Calculated properties

monoclinic Sc6GeSe2S3 in C2/m, (010)-oriented surface, film thickness 5.6 Å by LDA (remark: doubtful: it includes the strain energy of another functional's geometry) → surface energy 1.17 J m⁻²
tetragonal Zr3NbCu2 in P4/mmm, (110)-oriented surface, film thickness 9.3 Å by HSE12s → computed VBM–CBM gap 0.00 eV